Crystal  Space group  Case  Method  Remark  Result
H-covered Si(001)-2×1 with rebonded SB steps  -  reaction BH3(g) + H* → BH2* + H2(g) (exchange with a surface group; the two bonds swap partners) at a surface Si atom that is rebonded to a step, 4.73 nm² cell  rev-vdW-DF2//r²SCAN+rVV10  not checked against measurements; a higher saddle may lie on the way; the saddle covers only a later part of the step  Ea (relative to the adsorbed state) 0.61 eV; ETS relative to separated reactants -0.18 eV
near-surface diffusion of N deeper into Al/Sc-terminated Al₃Sc(111)  -  θ_N = 1.1 atoms/nm², lowest surface minimum → lowest subsurface minimum ≤ 2.15 Å deep  rev-vdW-DF2  not checked against measurements  overall ΔE‡ (no ZPE correction) 0.34 eV; zero-point energy correction to the barrier -0.03 eV; frequency factor at 300 °C 7.9e+12 s⁻¹
reaction Ru(acac)* → Ru(CH3C(O)CHC(CH2)O)* + H* on Ru(10-15)  -  acac: acetylacetonate  harmonic transition-state theory on optB88-vdW//rev-vdW-DF2  the same calculation in rev-vdW-DF2 missed its lab check on barriers  decadic logarithm of the forward rate coefficient in s⁻¹ at 200 °C 8.6; decadic logarithm of the forward rate coefficient in s⁻¹ at 300 °C 9.2; decadic logarithm of the forward rate coefficient in s⁻¹ at 400 °C 9.7; log10 of the site-normalized backward rate constant in s⁻¹ at unit coverages, 300 °C 3.3
reaction MoCp(CO)2* → MoCp(CO)* + CO* on Mo(111)  -  -  rev-vdW-DF2  the saddle has no imaginary mode on a rigid slab  stretched Mo-C bond length in the TS geometry (bond breaking) 2.62 Å; net charge on the adsorbate at the saddle point (Bader partitioning) -2.41 e; change in forward activation energy on including zero-point energy -0.01 eV
the gas-phase reaction Al(N(CH3)2)2(Me-amd) → Al(CH3NC(CH2)NCH3)(N(CH3)2) + HN(CH3)2  -  Me-amd: N,N'-dimethylacetamidinate  CCSD(T)//PBE0-D3(BJ)  the same calculation in ωB97M-V missed its lab check on main-group barriers; the saddle lies below the separated products  single-step activation enthalpy at 298 K 170.0 kJ mol⁻¹
amorphous-phase InGaZnO₄  -  O atom (bonded to 2 In and 1 Ga; 2.77 Å from the defect) at interstitial H (charge -1; as H on metal; nearest metals Ga at 1.6 Å, Zn at 2.0 Å, Ga at 2.8 Å, In at 3.0 Å and Ga at 3.3 Å)  LAK on r²SCAN geometries  such values missed their lab check; a learned potential made the glass; usually not the lowest form at this charge; includes a lasting rearrangement of the glass  ¹⁷O quadrupole coupling C_Q (eQV_zz/h) 3.92 MHz
gas-phase ion-pair formation e⁻ + SiCl2(OEt) → SiCl(OEt)⁺ + Cl⁻ + e⁻  -  -  r²SCAN-D4//ωB97X-D3(BJ)  not checked against measurements  thermochemical threshold at 0 K 8.12 eV
one H2O molecule on free-standing monolayer 1H-WS2 with two S vacancies, one in each face and as close as they can be  -  -  r²SCAN+rVV10  r2SCAN+rVV10 missed its lab check on the few such cases measured; one such state, which may not be the lowest  energy relative to the free gas (dissociated and chemisorbed) -1.33 eV
one W atom on free-standing pristine graphene, at 4% biaxial tension  -  -  HSE06+rVV10 on r²SCAN+rVV10 geometries  not checked against measurements; assumes that the spin changes freely  cross-layer diffusion barrier starting at the landing site 3.79 eV
hydrogenated amorphous silicon carbonitride (SiCN:H) with 21% H (modelled as Si46N32C26H28)  -  one Xe atom, at one cell's lowest site, centred 1.7 Å from the nearest atom of the undisturbed glass, closest contact Xe to H 2.56 Å  r²SCAN+rVV10  not checked against measurements; the glass is a bond-switching model; bonds of the glass change; counted from a lower form of the glass  incorporation energy E_inc (free-gas reference, negative means bound) -0.20 eV; solution-energy zero-point correction ΔE_ZPE 0.01 eV
clean Ta-terminated Ta₂Si(101) surface (CuAl₂-type structure)  -  termination whose next layer down is (Si) at a depth of 0.34 Å, minimal surface unit cell  r²SCAN  not checked against measurements  probability of electron reflection into another band 0.21
hexagonal La₂O₃  P3̄m1, no. 164  arsenic interstitial  DD-RSH-CAM  this charge state isn't settled  nearest-neighbour As–O distance, charge state +5 1.85 Å; nearest-neighbour As–O distance, charge state +3 1.75 Å; nearest-neighbour As–O distance, charge state -1 1.80 Å; nearest-neighbour As–La distance, charge state -3 2.75 Å
TaFeP  Pnma, no. 62  r2SCAN-optimized geometry with lattice parameters b < a < c  PBEsol + Boltzmann transport with a constant relaxation time  the same calculation in r2SCAN missed its lab check on Hall coefficients for a constant mean free path  ordinary RH (B ∥ a, B → 0, 295 K) -8.77 ×10⁻¹⁰ m³/C; ordinary Hall coefficient for B ∥ b and ωcτ ≪ 1 at 295 K (RH < 0 for electrons) -0.510 ×10⁻¹⁰ m³/C; low-field ordinary Hall coefficient RH at 295 K for B ∥ c -15.2 ×10⁻¹⁰ m³/C; ordinary Hall effect (OHE) coefficient averaged over orientations at 295 K (weak field, negative for electrons) -8.17 ×10⁻¹⁰ m³/C
diamond-cubic Ge  Fd-3m  vacancy of Ge next to a vacancy of Ge, at the measured lattice, charge -2, spin 1, about C2h symmetry, nucleus: Ge with 3 Ge at 2.49 to 2.51 Å, 3.35 Å from the atom with the most spin, mean of 2 alike  PBEsol on HSE06 geometries  the ground state is unsure; probably depends on the cell's size  N↑ − N↓ in the atom's Voronoi cell 0.051 electrons
2H-MoS₂  P6₃/mmc, no. 194  substitutional tungsten impurity at the molybdenum site, 2H polytype, at the measured lattice, charge 0, atom: Mo with 6 S at 2.40 to 2.41 Å, 3.2 Å from the defect  r²SCAN  -  net Bader charge on Mo in the ground state 1.24 e; shift in the QTAIM atomic charge of Mo from its value in the defect-free crystal 0.00 e
wurtzite ZnO with Mg on 33.3% of the cation sites  -  (0001) film at -1% biaxial strain, one quasi-random Zn32Mg16O48 cell, uniform polarization reversal through the layered hexagonal structure  r²SCAN+rVV10  -  saddle-point volume per cation site 21.22 Å³; c/a ratio in the transition-state geometry 1.487; theoretical band-gap energy (at the transition state) 2.33 eV
gas-phase silyl group transfer between SiH(CH₃)₃ and Si₂H₆ producing CH₃Si(CH₃)₂SiH₃ and SiH₄  -  -  transition-state theory with Eckart tunneling on ωB97M-V//ωB97X-D3(BJ)  not checked against measurements  log₁₀[k∞(100 °C)/(cm³ molec⁻¹ s⁻¹)] -52.2; log₁₀[k∞(200 °C)/(cm³ molec⁻¹ s⁻¹)] -44.3; log₁₀[k∞(300 °C)/(cm³ molec⁻¹ s⁻¹)] -39.0; log₁₀[k∞(400 °C)/(cm³ molec⁻¹ s⁻¹)] -35.4
the reaction OH* → H* + O* on Al-terminated RuAl(100) precovered with 20.5 O per nm²  -  1.07 nm² cell  rev-vdW-DF2  this method missed its lab check on clean surfaces' barriers; the surface itself rearranges; an adsorbed state may be short-lived; the layer has a lower arrangement that the search missed; the barrier may be too high, as the path starts above the reactants' lowest state; the saddle has no imaginary mode on a rigid slab; may include a further rebuilding of the surface  Ea of the reverse step, with the products adsorbed apart as the reference 2.16 eV
amorphous HfO₂ surface at a coverage of 6.7 OH per nm²  -  surface O atom (bonded to H and Hf, and to Hf of the adsorbate; level with the adsorbate-free surface's top heavy atom; one of 2 alike) beside intact adsorbed HfBr4, coverage = 0.84/nm2  PBEsol ΔSCF on r²SCAN+rVV10 geometries  its lab check passed, but had no case like this; one small patch, and a learned potential made the glass  binding energy Eb of the oxygen 1s level with respect to the vacuum level of the surface without adsorbates (calibrated to one measured line) 536.48 eV; O 1s binding energy shift relative to the substrate peak 1.97 eV
CF2 adsorbed on bare α-Al2O3(0001)  -  coverage 0.73 per nm², intact  RPA+rSE@PBEsol//r²SCAN+rVV10  not checked against measurements; at best metastable, as a reacted form is lower in r2SCAN+rVV10  adsorption energy, defined as E(adsorbate/surface) − E(surface) − E(free adsorbate) -1.15 eV
gaseous SF5Br⁻  -  doublet, anion of: bromopentafluorosulfur  ωB97X-D3(BJ)  -  maximum Hirshfeld atomic spin population for F 0.07; integrated spin density on the Br atom (Hirshfeld partitioning) 0.49
cyclo[CH(SiH₃)CHCHCHCH] on Si-terminated PtSi(011) (axes b < a < c)  -  -  rev-vdW-DF2  -  vibrational zero-point energy change accompanying adsorption 0.04 eV; total net Bader charge summed over the adsorbate atoms -1.04 e; Δφ on adsorption at 1.58 nm² per adsorbate -0.35 eV; highest harmonic vibrational frequency of the adsorbate 3111 cm^-1
hydrogenated a-Si containing 10 atomic percent hydrogen (represented by H₁₂Si₁₀₈)  -  one CO2 molecule, bottleneck in one glass model, ring made of 16 silicon atoms, centred 1.52 Å from the nearest unperturbed host atom, closest guest–host contact C–H at 1.97 Å, transition-state structure  r²SCAN+rVV10  a learned potential made the glass; for the intact gas, which may also react with the glass  7th largest harmonic wavenumber of the guest species with the host immobilized 170 cm^-1; 8th largest harmonic wavenumber of the guest species with the host immobilized 130 cm^-1
NH₂/NH-terminated amorphous Si₃N₄ (4.3 NH₂/nm², 4.3 NH/nm²)  -  reaction PhCOOH → C7H5O2* + H* (by O-H scission, opening one of the surface's Si-N bonds; PhCOOH = benzoic acid), in-plane cell area 1.16 nm², pressure of the gas 10 Pa  transition-state theory on optB88-vdW//r²SCAN+rVV10  r2SCAN+rVV10 missed its lab check on sticking probabilities; its edge-sharing tetrahedra may be unusually reactive; one patch of a glass that a learned potential made; the product can fall back, so it assumes a further step that takes 1 s; the saddle covers only part of the step; the slab has a lower form; with estimated vibrations  log10 of the net turnover frequency in s⁻¹ at 150 °C, neglecting competing reactions 1.7; log10 of the net turnover frequency in s⁻¹ at 250 °C, neglecting competing reactions -0.8; log10 of the net turnover frequency in s⁻¹ at 350 °C, neglecting competing reactions -3.0; log10 of the net turnover frequency in s⁻¹ at 450 °C, neglecting competing reactions -4.5
gaseous ZnCl2(NCMe)⁺  -  doublet, cation of: (acetonitrile)dichlorozinc  ωB97X-D3(BJ)  -  Hirshfeld partial charge on zinc 0.66 e; Hirshfeld (stockholder) charge of each Cl atom -0.03 e; Hirshfeld charge on the acetonitrile ligand 0.40 e; integrated spin density on the Zn atom (Hirshfeld partitioning) 0.01; Hirshfeld spin population per Cl atom 0.49; Hirshfeld spin population on the acetonitrile ligand 0.00
amorphous 1:1:2 indium-gallium-zinc oxide  -  Zn atom (neighbours O at 1.93, 1.94, 1.97 and 2.33 Å; nearest metal Zn at 2.59 Å; 2.06 Å from the defect) at an O vacancy (charge +1; the missing O was bonded to 1 Ga and 3 Zn; nearest metals Ga at 1.8 Å, Zn at 2.1 Å, Zn at 2.2 Å, Zn at 2.2 Å and In at 2.9 Å)  HSE06 on r²SCAN geometries  a learned potential made the glass; it may ionize in a larger cell; this form is never the stable one in HSE06  s-orbital spin population in the atom's PAW sphere 0.012 electrons; p-projected spin density integrated over the atomic PAW sphere 0.012 electrons; d spin density integrated over the atom's PAW sphere 0.006 electrons
La,Ta-codoped polar orthorhombic Hf₀.₅Zr₀.₅O₂ (Pca2₁) with 3.12% La and 3.12% Ta on the cation sites  -  zero stress, single Hf₁₅Zr₁₅LaTaO₆₄ SQS, homogeneous polarization switching via Pbcm, O ions crossing the cation planes  r²SCAN+rVV10  this method missed its lab check; real films switch at far lower fields  Ec (intrinsic, max. path slope, forward) 15.6 MV/cm; intrinsic coercive field from the maximum slope of the switching path, backward 16.2 MV/cm
reaction HF* → F* + H* on Si-terminated tetragonal MoSi2(112) precovered with 14.5 F per nm²  -  in-plane cell area 1.24 nm²  r²SCAN+rVV10//rev-vdW-DF2  the same calculation in rev-vdW-DF2 missed its lab check on clean surfaces' barriers; the surface itself rearranges; an adsorbed state may be short-lived; the layer has a lower arrangement that the search missed; the layer rearranges into a higher form than its reference, and a lower one may exist; may include a further rebuilding of the surface  activation energy from the adsorbed reactant 0.90 eV
amorphous 1:1:4 indium-gallium-zinc oxide  -  O atom (neighbours Zn at 1.91 Å (which has 4 O), Zn at 1.93 Å (4 O), Zn at 2.02 Å (3 O), Zn at 2.14 Å (3 O); 2.83 Å from the defect) at an O vacancy (charge 0; the missing O was bonded to 4 Zn; nearest metals Zn at 1.7 Å, Zn at 1.9 Å, Zn at 1.9 Å, Zn at 3.0 Å and In at 3.4 Å)  r²SCAN  not checked against measurements; a learned potential made the glass; with the core hole its sign may differ  O 1s binding energy shift in the initial-state approximation, relative to the O mean in the pristine film -0.25 eV; initial-state oxygen 1s core-electron binding energy minus that of the same atom without the defect -0.24 eV
gas-phase dissociative electron attachment e⁻ + ZnH(SiMe3) → Zn(SiMe3) + H⁻  -  -  B2GP-PLYP-D3(BJ)//ωB97X-D3(BJ)  not checked against measurements  thermochemical threshold at 0 K 2.57 eV
vapor-phase conversion of ScCl₃ to Sc(N(CH₃)₂)Cl₂ by protonolysis with HN(CH₃)₂ (byproduct HCl)  -  -  ωB97M-V//ωB97X-D3(BJ)  this method missed its lab check on transition metals' reaction enthalpies  enthalpy of reaction at 298 K 78.8 kJ mol⁻¹; molar Gibbs energy change on reaction at 100 °C and a pressure of 1 bar 85.0 kJ mol⁻¹; molar Gibbs energy change on reaction at 200 °C and a pressure of 1 bar 86.8 kJ mol⁻¹; molar Gibbs energy change on reaction at 300 °C and a pressure of 1 bar 88.5 kJ mol⁻¹; molar Gibbs energy change on reaction at 400 °C and a pressure of 1 bar 90.1 kJ mol⁻¹
gaseous SiH2(NiPr2)⁺  -  singlet, cation of: (diisopropylamido)dihydridosilicon  ωB97X-D3(BJ)  -  center–ligand internuclear distance R(Si–H) 1.467 Å; Si–N distance 1.633 Å; H–Si–H valence angle 121 °; H-Si-N bond angle (min.) 118 °; largest H–Si–N bond angle 121 °